Formula; System; Theory; Remark; Result
the gas-phase abstraction Al(CH3CH(CH3)O)(CH3)2 + NH2 → Al(CH3CH(CH3)O)(CH2)(CH3) + NH3; -; ωB97M-V//ωB97X-D3(BJ); -; "molar reaction enthalpy ΔrH at T = 298 K -32.7 kJ/mol; ΔG of reaction at 100 °C and 1 bar -30.9 kJ/mol; ΔG of reaction at 200 °C and 1 bar -30.8 kJ/mol; ΔG of reaction at 300 °C and 1 bar -30.8 kJ/mol; ΔG of reaction at 400 °C and 1 bar -30.8 kJ/mol"
the gas-phase oxidative addition Pt(CH3)2 + PH3 → PtH(CH3)2(PH2); -; r2SCAN-D4//ωB97X-D3(BJ); "the same calculation in ωB97M-V missed its lab check on transition metals' reaction enthalpies; a species has a lower, rearranged form; strong spin-orbit coupling is left out; a species is a high-lying triplet, not what would really form"; molar reaction enthalpy ΔrH at T = 298 K 25.4 kJ/mol
gas-phase proton-transfer reaction Ga(C₂H₅)₃ + CH₃SH → Ga(C₂H₅)₂(CH₃S) + C₂H₆; -; PW6B95-D3(BJ)//ωB97X-D3(BJ); -; molar reaction enthalpy ΔrH at T = 298 K -121.5 kJ/mol
the gas-phase oxidative addition NbCp(CO)3 + HI → NbHCpI(CO)3; -; r2SCAN-D4//ωB97X-D3(BJ); the same calculation in ωB97M-V missed its lab check on transition metals' reaction enthalpies; molar reaction enthalpy ΔrH at T = 298 K -177.0 kJ/mol
ligand-exchange pathway from SiH₃I + BH₃ to SiH₄ + BH₂I in the gas phase; -; ωB97M-V//ωB97X-D3(BJ); not checked against measurements; "molar reaction enthalpy ΔrH at T = 298 K 3.0 kJ/mol; ΔG of reaction at 100 °C and 1 bar 3.1 kJ/mol; ΔG of reaction at 200 °C and 1 bar 3.3 kJ/mol; ΔG of reaction at 300 °C and 1 bar 3.5 kJ/mol; ΔG of reaction at 400 °C and 1 bar 3.6 kJ/mol"
ligand-exchange pathway from CoCl₂ + Si₂H₆ to CoHCl + SiH₃SiH₂Cl in the gas phase; -; PW6B95-D3(BJ)//ωB97X-D3(BJ); not checked against measurements; molar reaction enthalpy ΔrH at T = 298 K 72.0 kJ/mol
ligand-exchange pathway from TaF₅ + SiCl(CH₃)₃ to TaClF₄ + SiF(CH₃)₃ in the gas phase; -; CCSD(T)//ωB97X-D3(BJ); not checked against measurements; molar reaction enthalpy ΔrH at T = 298 K -10.4 kJ/mol
the gas-phase ligand exchange Co(tmeda)Cl2 + AlI3 → Co(tmeda)ClI + AlClI2; tmeda: tetramethylethylenediamine; ωB97M-V//ωB97X-D3(BJ); not checked against measurements; "molar reaction enthalpy ΔrH at T = 298 K -26.5 kJ/mol; ΔG of reaction at 100 °C and 1 bar -31.1 kJ/mol; ΔG of reaction at 200 °C and 1 bar -32.3 kJ/mol; ΔG of reaction at 300 °C and 1 bar -33.6 kJ/mol; ΔG of reaction at 400 °C and 1 bar -34.8 kJ/mol"
the gas-phase abstraction Al(CH3CH(CH3)O)(CH3)2 + F → Al(CH3CH(CH3)O)(CH2)(CH3) + HF; -; PBE0-D3(BJ)//ωB97X-D3(BJ); -; molar reaction enthalpy ΔrH at T = 298 K -146.2 kJ/mol
gas-phase protolysis Ir(acac)(CO)2 + (CH3)3CNH2 → Ir((CH3)3CNH)(CO)2 + Hacac; Hacac: acetylacetone (enol), acac: acetylacetonate; r2SCAN-D4//ωB97X-D3(BJ); the same calculation in ωB97M-V missed its lab check on transition metals' reaction enthalpies; molar reaction enthalpy ΔrH at T = 298 K 116.0 kJ/mol
gas-phase proton-transfer reaction Sc(OH)₂Cl + H₂O → Sc(OH)₃ + HCl; -; ωB97M-V//ωB97X-D3(BJ); "this method missed its lab check on transition metals' reaction enthalpies; a structure keeps a stray imaginary mode"; "molar reaction enthalpy ΔrH at T = 298 K 47.3 kJ/mol; ΔG of reaction at 100 °C and 1 bar 49.3 kJ/mol; ΔG of reaction at 200 °C and 1 bar 49.7 kJ/mol; ΔG of reaction at 300 °C and 1 bar 49.9 kJ/mol; ΔG of reaction at 400 °C and 1 bar 49.9 kJ/mol"
ligand-exchange pathway from Nb(CH₃)Cl₄ + Al(CH₃)₃ to Nb(CH₃)₂Cl₃ + Al(CH₃)₂Cl in the gas phase; -; ωB97M-V//ωB97X-D3(BJ); not checked against measurements; "molar reaction enthalpy ΔrH at T = 298 K -47.0 kJ/mol; ΔG of reaction at 100 °C and 1 bar -47.8 kJ/mol; ΔG of reaction at 200 °C and 1 bar -48.7 kJ/mol; ΔG of reaction at 300 °C and 1 bar -49.7 kJ/mol; ΔG of reaction at 400 °C and 1 bar -50.8 kJ/mol"
gas-phase proton-transfer reaction InH(CH₃)₂ + H₂ → InH₂(CH₃) + CH₄; -; r2SCAN-D4//ωB97X-D3(BJ); -; molar reaction enthalpy ΔrH at T = 298 K -36.7 kJ/mol
gas-phase proton-transfer reaction NbBr₅ + H₂O₂ → Nb(OOH)Br₄ + HBr; -; PW6B95-D3(BJ)//ωB97X-D3(BJ); the same calculation in ωB97M-V missed its lab check on transition metals' reaction enthalpies; molar reaction enthalpy ΔrH at T = 298 K -20.0 kJ/mol
ligand-exchange pathway from RuHCl(CO)₃ + SiH₄ to RuH₂(CO)₃ + SiH₃Cl in the gas phase; -; r2SCAN-D4//ωB97X-D3(BJ); not checked against measurements; molar reaction enthalpy ΔrH at T = 298 K 5.5 kJ/mol
gas-phase ligand exchange Ru(EtCp)(dmpd) + AlCl3 → Ru(dmpd)Cl + Al(EtCp)Cl2; dmpd: 2,4-dimethylpentadienyl; ωB97M-V//ωB97X-D3(BJ); not checked against measurements; "molar reaction enthalpy ΔrH at T = 298 K 201.9 kJ/mol; ΔG of reaction at 100 °C and 1 bar 188.8 kJ/mol; ΔG of reaction at 200 °C and 1 bar 185.8 kJ/mol; ΔG of reaction at 300 °C and 1 bar 182.8 kJ/mol; ΔG of reaction at 400 °C and 1 bar 179.9 kJ/mol"
gas-phase reaction of Rh(hfac)(CO) with SiH₂Cl₂ to give RhH(SiHCl₂)(hfac)(CO); hfac: hexafluoroacetylacetonate; ωB97M-V//ωB97X-D3(BJ); this method missed its lab check on transition metals' reaction enthalpies; "molar reaction enthalpy ΔrH at T = 298 K -173.7 kJ/mol; ΔG of reaction at 100 °C and 1 bar -106.3 kJ/mol; ΔG of reaction at 200 °C and 1 bar -87.3 kJ/mol; ΔG of reaction at 300 °C and 1 bar -68.4 kJ/mol; ΔG of reaction at 400 °C and 1 bar -49.5 kJ/mol"
ligand-exchange pathway from MoH₂Cl₃ + AlH₃ to MoH₃Cl₂ + AlH₂Cl in the gas phase; -; ωB97M-V//ωB97X-D3(BJ); not checked against measurements; "molar reaction enthalpy ΔrH at T = 298 K -66.1 kJ/mol; ΔG of reaction at 100 °C and 1 bar -67.3 kJ/mol; ΔG of reaction at 200 °C and 1 bar -68.0 kJ/mol; ΔG of reaction at 300 °C and 1 bar -68.7 kJ/mol; ΔG of reaction at 400 °C and 1 bar -69.4 kJ/mol"
gas-phase proton-transfer reaction Ti(NH₂)Cl₃ + NH₃ → Ti(NH₂)₂Cl₂ + HCl; -; PBE0-D3(BJ)//ωB97X-D3(BJ); the same calculation in ωB97M-V missed its lab check on transition metals' reaction enthalpies; molar reaction enthalpy ΔrH at T = 298 K 68.4 kJ/mol
gas-phase oxidative addition Ir(EtCp)(CO) + SiH4 → IrH(EtCp)(SiH3)(CO); -; r2SCAN-D4//ωB97X-D3(BJ); "the same calculation in ωB97M-V missed its lab check on transition metals' reaction enthalpies; strong spin-orbit coupling is left out"; molar reaction enthalpy ΔrH at T = 298 K -286.7 kJ/mol
gas-phase proton-transfer reaction B(CH₃)₂(NH₂) + NH₃ → B(CH₃)(NH₂)₂ + CH₄; -; PBE0-D3(BJ)//ωB97X-D3(BJ); -; molar reaction enthalpy ΔrH at T = 298 K -88.1 kJ/mol
the gas-phase abstraction Al(CH3CH(CH3)O)(CH3)2 + Br → Al(CH3CH(CH3)O)(CH2)(CH3) + HBr; -; r2SCAN-D4//ωB97X-D3(BJ); -; molar reaction enthalpy ΔrH at T = 298 K 32.3 kJ/mol
ligand-exchange pathway from ZrH₃Cl + SiH₄ to ZrH₄ + SiH₃Cl in the gas phase; -; r2SCAN-D4//ωB97X-D3(BJ); not checked against measurements; molar reaction enthalpy ΔrH at T = 298 K 143.5 kJ/mol
ligand-exchange pathway from Al(CH₃)₂Cl + SiH₂I₂ to Al(CH₃)₂I + SiH₂ClI in the gas phase; -; CCSD(T)//ωB97X-D3(BJ); not checked against measurements; molar reaction enthalpy ΔrH at T = 298 K -0.6 kJ/mol